Computed values

When an inhibitor layer of pyridine (bound by pyridine → pyridine*) on a-SiO2 with an OH site density of 4.1 sites/nm² (simulation cell cross-section 1.45 nm²) is calculated with rev-vdW-DF2//r2SCAN+rVV10 (remark: r2SCAN+rVV10 missed its lab check on layers' densities and losses; one more molecule would fit; one patch of a glass that a learned potential made; the slab has a lower form; this layer may not form), the ΔE_rxn per added molecule, 1.4 → 2.1 nm⁻² is -0.70 eV and the ΔE_rxn per added molecule, 2.1 → 2.8 nm⁻² is -0.62 eV.
When an ordered monolayer of the thiol C11H24OS (R-SH → RS* + H*, R = 11-hydroxyundecyl, H* on a surface anion) on clean (-111) surface of monoclinic HfO2 (2.29 molecules/nm², 1 per cell) is calculated with optB88-vdW on rev-vdW-DF2 geometries (remark: not checked against measurements), the reaction energy per molecule relative to the uncoated surface and gas-phase molecules (negative = favorable) is -2.86 eV.
When Au on Si's site next to N on Si's site in diamond cubic Si in Fd-3m (charge 0, spin 1, about C3v symmetry, nucleus: Si with 4 Si at 2.34 to 2.36 Å, 3.82 Å from the atom with the most spin, mean of 3 alike) is calculated with PBEsol on HSE06 geometries (remark: the ground state is unsure), the net unpaired spin inside the atomic Voronoi polyhedron is 0.010 electrons.
We ran r2SCAN with half a core hole on an O atom (neighbours Zn at 1.83 Å (which has 3 O), Ga at 1.88 Å (4 O), In at 2.08 Å (4 O); 3.21 Å from the defect) at an O vacancy (charge +2; the missing O was bonded to 2 In and 1 Zn; nearest metals Zn at 2.4 Å, Zn at 2.8 Å, In at 2.9 Å, Ga at 3.9 Å and Zn at 4.0 Å) in InGaZnO4 (amorphous, low density, 4.75 g/cm³) (spectral broadening 1 eV, measured ZnO peak used as the energy calibration standard) (remark: such values missed their lab check; a learned potential made the glass; includes a lasting rearrangement of the glass) and found that its O K-edge onset energy (σ = 0.25 Mb) is 531.78 eV, its O K-edge absorption centroid position in the 528–548 eV window is 539.12 eV, its position of the 1st of 4 absorption peaks at the O K edge is 533.2 eV, its photon energy of O K-edge absorption peak 2 of 4 is 537.5 eV, its O K-edge absorption peak energy (3rd of 4 peaks) is 542.6 eV and its E_peak (O K-edge XAS, peak 4 of 4) is 546.3 eV.
We ran r2SCAN on r2SCAN+rVV10 geometries on a surface Mo atom (bonded to O and 10 Mo, and to 2 C of the adsorbate; 1.1 Å below the adsorbate-free surface's top heavy atom) beside intact adsorbed C2H4 on O(2×1)/Mo(110) with threefold-hollow adsorption at θ_O = 0.5 (surface concentration Γ = 0.89 nm⁻²) (remark: a bond of the surface opens) and found that its Bader effective charge of molybdenum in the ground state is 0.65 e and its Bader charge of Mo with the core hole (hole charge included) is 0.18 e.
We ran ωB97M-V//ωB97X-D3(BJ) on the gas-phase dissociative electron attachment e⁻ + RuI2(CO)2 → RuI(CO)2 + I⁻ (remark: not checked against measurements) and found that its thermochemical threshold at 0 K is -1.02 eV.
We ran r2SCAN on HSE06 geometries on a N_O center in theta-Al2O3 (charge 0, spin 1/2, on the O site with 3 Al at a mean 1.79 Å, about Cs symmetry, nucleus: O with 3 Al at 1.75 to 1.88 Å, 2.76 Å from the atom with the most spin, mean of 2 alike) (remark: in a test radical the isotropic part was over 25% off the all-electron value) and found that its ¹⁷O Fermi contact term is -2.03 MHz and its ¹⁷O anisotropic HFCC A_aniso (A∥ = A_iso + 2A_aniso) is -2.65 MHz.
We ran PBEsol on HSE06 geometries on the Va_Si-C_Si complex in 4H-SiC in P6_3mc (4H polytype, charge -3, spin 1/2, on the hexagonal site of Si and the quasi-cubic site of Si, about Cs symmetry, nucleus: Si with 4 C at 1.86 to 1.92 Å, 1.88 Å from the atom with the most spin, mean of 2 alike) (remark: the isotropic part lacks core polarization) and found that its isotropic part of the ²⁹Si hyperfine tensor is 28.3 MHz and its anisotropic ²⁹Si hyperfine constant b (A∥ = a + 2b) is 0.77 MHz.
We ran CCSD(T)//ωB97X-D3(BJ) on the gas-phase dissociation Mg(NEtMe)(OH) → Mg(NEtMe) + OH (remark: not checked against measurements) and found that its D_0 is 4.78 eV.
We ran LAK on r2SCAN geometries on cubic In2O3 (space group Ia-3) in which Sc replaces 3.12% of the In atoms (9.5×10²⁰ cm⁻³) (neutral impurity under periodic boundary conditions, site surrounded by 6 O, site-symmetry group 2, cell held at the undoped r2SCAN lattice, without spin-orbit coupling) (remark: not checked against measurements; another form is close in energy, and other methods may prefer it) and found that its number of mobile carriers per dopant in the bands of the host is 0.00.
We ran PBEsol on r2SCAN+rVV10 geometries on the (10-10) 180° domain wall in wurtzite Al0.796La0.204N (inversion boundary IDB* with zigzag structure, one sample of random alloy disorder on 216 sites) (remark: not checked against measurements) and found that its DW energy is 136 mJ/m² and its average domain wall migration barrier per unit area for a one-step advance of a flat wall is 442 mJ/m².
When Rh substituting for Ru at an intrinsic stacking fault (ISF) on (111) in Ru in Fm-3m (referenced to the corresponding site in the bulk crystal) is calculated with RPBE on rescaled r2SCAN geometries (VASP) (remark: not checked against measurements), the site energy at 1.1 Å from the fault center (hexagonal stacking) is 0.198 eV, the site energy at 3.2 Å from the fault center (cubic stacking) is 0.040 eV and the site energy at 5.4 Å from the fault center (cubic stacking) is -0.019 eV.
We ran LAK on r2SCAN geometries on a Ga atom (bonded to 4 O; 3.31 Å from the defect) at interstitial H (charge +1; as a hydroxyl; nearest metals In at 2.8 Å, Ga at 2.9 Å, In at 2.9 Å, In at 3.1 Å and In at 3.1 Å) in amorphous In-Ga oxide (In:Ga = 3:1) (remark: such values missed their lab check; a learned potential made the glass; includes a lasting rearrangement of the glass) and found that its C_Q(⁷¹Ga) is -10.8 MHz.
We ran rev-vdW-DF2//r2SCAN+rVV10 on the reaction SiH4 → SiH3* + H* on clean p(2×2)-reconstructed Si0.5Ge0.5(100) surface with asymmetric dimers (simulation cell cross-section 1.22 nm²) (remark: r2SCAN+rVV10 missed its lab check on barriers; a lower path may exist; one random arrangement of the alloy) and found that its activation barrier from the adsorbed state is 0.46 eV and its apparent barrier (transition state vs. separated reactants) is 0.13 eV.
When CuF(NH2) → CuF + NH2 (gas phase) is calculated with CCSD(T)//ωB97X-D3(BJ) (remark: not checked against measurements), the D_0 is 2.56 eV.
When the reaction Si-CH3 + HF → Si-F + CH4 of one molecule with one Si-CH3 bond in porous OSG low-k dielectric (SiCOH) with Si:CH3 = 3:2 (represented by Si27C18O45H54) (at one 1.84 Å bond picked for a low transition state, with the attacked Si bonded to O at 1.62, O at 1.62, O at 1.63 and C at 1.84 Å, and the leaving C to H at 1.09, H at 1.09, H at 1.10 and Si at 1.84 Å at angles of 110°, 111° and 111° to the bond) is calculated with transition-state theory on r2SCAN+rVV10 (remark: not checked against measurements; the glass is a bond-switching model; may be several orders of magnitude too high; no tunnelling or back reaction), the log10(k/s⁻¹) at 25 °C, with the molecule already next to the bond is -15.3 and the log10 of the reaction rate per bond in s⁻¹ at 25 °C, in equilibrium with the gas at 1 bar is -15.5.
We ran r2SCAN+rVV10 on the reaction Ti-O + H2 → Ti-H + H-O of one molecule with one Ti-O bond in a-TiO2 (site selected for a low-lying product state, Ti–O distance 1.82 Å, first shell of 5 O for the attacked Ti and 2 Ti for the leaving O, Ti–O–Ti = 146°) (remark: a learned potential made the glass) and found that its calculated zone-center band gap of the bare supercell before adding the molecule is 3.00 eV and its calculated zone-centre energy gap of the cell before the neighbouring molecule reacts is 2.98 eV.
When the reaction InCp → C5H4In* + H* (by C-H scission, with the H going to the surface's N; InCp = (cyclopentadienyl)indium) on clean TiN(100) surface (supercell area 1.16 nm², p_gas = 10 Pa) is calculated with transition-state theory on optB88-vdW//r2SCAN+rVV10 (remark: r2SCAN+rVV10 missed its lab check on sticking probabilities; its electronic state is in doubt; with estimated vibrations), the log10 k_fwd (k_fwd in s⁻¹, adsorbed reactant) at 250 °C is 0.8.
When Si-alloyed polar Pca2₁ Hf0.5Zr0.5O2 with Si on 6.25% of cation sites (in-plane lattice fixed to the polar phase's (001) plane at -1% biaxial strain, most stable orientation of this phase, one Hf15Zr15Si2O64 special quasirandom structure) is calculated with r²SCAN (remark: not checked against measurements; the monoclinic phase is strongly distorted), the total energy minus that of the monoclinic film is 34.7 meV per formula unit.
We ran r²SCAN on Nb on Al's site in zinc-blende AlAs in F-43m and found that its nearest-neighbour Nb–As distance, charge state +2 is 2.50 Å, its off-center distance of the Nb dopant, charge state +2 is 0.09 Å, its nearest-neighbour Nb–As distance, charge state +1 is 2.53 Å, its off-center distance of the Nb dopant, charge state +1 is 0.08 Å, its nearest-neighbour Nb–As distance, charge state 0 is 2.55 Å and its off-center distance of the Nb dopant, charge state 0 is 0.06 Å.
When an individual Co atom on an uncovered InP(110) substrate (reacted surface configurations included) is calculated with HSE06+D3(BJ)//r2SCAN+rVV10 (remark: the same calculation in r2SCAN+rVV10 missed its lab check; an atom lies within the surface; it reacts with the surface, and a lower structure may well be missing), the binding energy relative to the free atom (positive = bound) is 2.10 eV.
We ran DD-r2SCAN on the Va_N-Ge_Si complex in beta-Si3N4 in P6_3/m (at the N site with 3 Si neighbors (average distance 1.74 Å), spin moment 0 μB in the +1 charge state and 1 μB in the 0 charge state, with the 0 charge state in a metastable structure) and found that its trap level E_t − E_v (0/+1) is 3.97 eV and its donor ionization energy (0/+1) is 2.98 eV.
When oxygen atom at a regular site near the amorphous Al2O3/amorphous InGaZn4O7 interface (0.2 Å into the amorphous Al2O3 from interface 1, total charge +1, reaction: O-H → H on another O, sought towards the channel's middle) is calculated with HSE06 + transition-state theory with a kT/h prefactor (remark: one path at one site in one model; not checked against measurements), the log10(k_rev/s⁻¹) with zero-point energy correction at 125 °C is -1.6 and the log10(k_rev/s⁻¹) with zero-point energy correction at 400 °C is 4.6.
We ran ωB97M(2)//PBE0-D3(BJ) on the gas-phase reaction NiI2 → NiI + I (remark: spin-orbit coupling is treated only roughly) and found that its enthalpy of bond dissociation at 298 K is 221.6 kJ mol⁻¹.